| Crystal | Symmetry | Case | Functional | Remark | Formation energy [eV per atom] |
|---|---|---|---|---|---|
| GeSSb₂Te₃ | R3m | sheet, 1-layer | LDA+SOC | doubtful: it includes the strain energy of another functional's geometry | -0.10 |